Calculated properties

clean amorphous HfO2, reaction Ru(EtCp)2 → Ru(EtCp)* + EtCp* (Ru(EtCp)2 = bis(ethylcyclopentadienyl)ruthenium), 1.19 nm² cell, gas at 10 Pa by transition-state theory on optB88-vdW//r2SCAN+rVV10 (remark: r2SCAN+rVV10 missed its lab check on sticking probabilities; a lower path may exist; crowded by its periodic images; one patch of a glass that a learned potential made; the product can fall back, so it assumes a further step that takes 1 s) -> log10(r_net / s⁻¹) per site at 150 °C, competing reactions neglected -14.3, log10(r_net / s⁻¹) per site at 250 °C, competing reactions neglected -9.4, log10(r_net / s⁻¹) per site at 350 °C, competing reactions neglected -7.9, log10(r_net / s⁻¹) per site at 450 °C, competing reactions neglected -8.4
amorphous SiO2 film surface with an areal OH density of 4.1/nm², reaction O-[C3H9Si]* + Si(NCO)4 → O-Si(NCO)3* + [C3H9Si]NCO at a full inhibitor layer of (dimethylamino)trimethylsilane (bound by SiMe3(NMe2) + H* → SiC3H9* + C2H7N; 2.8 per nm²), less one molecule per cell,, 1.45 nm² cell, gas at 10 Pa by transition-state theory on optB88-vdW//r2SCAN+rVV10 (remark: not checked against measurements; one patch of a glass that a learned potential made; the slab has a lower form; with estimated vibrations) -> log10(r_net / s⁻¹) per site at 150 °C, competing reactions neglected -19.7, log10(r_net / s⁻¹) per site at 250 °C, competing reactions neglected -16.4, log10(r_net / s⁻¹) per site at 350 °C, competing reactions neglected -14.2
clean (100) surface of TiN, reaction Ru(EtCp)(NC4H4) → Ru(EtCp)* + NC4H4* (Ru(EtCp)(NC4H4) = (ethylcyclopentadienyl)(pyrrolyl)ruthenium) at a full inhibitor layer of acetic acid (bound by AcOH → C2H3O2* + ½ H2; 5.6 per nm²), 1.78 nm² cell, gas at 10 Pa by transition-state theory on rev-vdW-DF2//r2SCAN+rVV10 (remark: not checked against measurements; a surface atom is drawn up, over an unknown barrier; from a constrained structure, not a true saddle; its electronic state is in doubt; the final products' energy is unknown; the inhibitors move aside, over an unknown barrier; with estimated vibrations) -> log10(r_net / s⁻¹) per site at 150 °C, competing reactions neglected -69.1, log10(r_net / s⁻¹) per site at 250 °C, competing reactions neglected -56.2, log10(r_net / s⁻¹) per site at 350 °C, competing reactions neglected -47.3
clean (110) facet of W, reaction [C4H9S]* + Si2Cl6 → Cl* + [C4H9S]Si(SiCl3)Cl2 at a full inhibitor layer of butanethiol (bound by BuSH → C4H9S* + ½ H2; 6.1 per nm²), less one molecule per cell,, 1.48 nm² cell, gas at 10 Pa by transition-state theory on optB88-vdW//r2SCAN+rVV10 (remark: not checked against measurements; from a constrained structure, not a true saddle; the reference layer relaxed to a lower form; the top may be a constrained point on the way into the layer; with estimated vibrations) -> log10(r_net / s⁻¹) per site at 250 °C, competing reactions neglected -13.4, log10(r_net / s⁻¹) per site at 400 °C, competing reactions neglected -10.6, log10(r_net / s⁻¹) per site at 550 °C, competing reactions neglected -8.8